Simulation summary

r2SCAN-D4//ωB97X-D3(BJ) predicts that the formation of the Pt(PF3)2⁺/PF3⁻ ion pair in electron collisions with free Pt(PF3)3 molecules (remark: not checked against measurements) has a thermochemical reaction threshold ΔE(0 K) of 10.37 eV.